Crystal	Space group	Case	Functional	Result
Fe3Ni5	R-3m	under 7.5 GPa pressure	r2SCAN meta-GGA	mean density of states in a window of roughly ±0.2 eV centred on E_F 0.780 states/eV per atom; spin polarisation of the electronic states near the Fermi level -65.02 %; largest atomic spin magnetic moment 2.866 μ_B
BePb2SnTe4	P2/m	-	r2SCAN meta-GGA	mean density of states in a window of roughly ±0.2 eV centred on E_F 0.061 states/eV per atom
NbPt3	Pmmn	(100) in-plane biaxial strain of +0.5%	WC	mean density of states in a window of roughly ±0.2 eV centred on E_F 0.602 states/eV per atom
MoNbSe2Te2	P3m1	-	rev-vdW-DF2	mean density of states in a window of roughly ±0.2 eV centred on E_F 0.571 states/eV per atom
Mg2Ag3Cd3	P-6m2	-	r2SCAN meta-GGA	mean density of states in a window of roughly ±0.2 eV centred on E_F 0.297 states/eV per atom
YbPd3B	Pm-3m	-	EV93	mean density of states in a window of roughly ±0.2 eV centred on E_F 0.728 states/eV per atom
WAl4	I4/m	-	WC	mean density of states in a window of roughly ±0.2 eV centred on E_F 0.509 states/eV per atom
Pt4GeTe5	R-3m	+2.4% biaxial strain in (11-20), no Poisson relaxation	HSE06 hybrid DFT	mean density of states in a window of roughly ±0.2 eV centred on E_F 0.412 states/eV per atom
Ba2RuFeSe6	Fm-3m	-	HSE06 hybrid DFT	mean density of states in a window of roughly ±0.2 eV centred on E_F 0.262 states/eV per atom; spin polarisation of the electronic states near the Fermi level -65.89 %; largest atomic spin magnetic moment 3.624 μ_B
ZrCrSe4	P2/m	-	vdW-DF-C09	mean density of states in a window of roughly ±0.2 eV centred on E_F 0.440 states/eV per atom; spin polarisation of the electronic states near the Fermi level 59.25 %; largest atomic spin magnetic moment 2.566 μ_B
Cu2SnSe2Te	Imm2	-	r2SCAN+rVV10	mean density of states in a window of roughly ±0.2 eV centred on E_F 0.036 states/eV per atom
Nb2Ti3V4	P-3m1	-	TASK	mean density of states in a window of roughly ±0.2 eV centred on E_F 1.169 states/eV per atom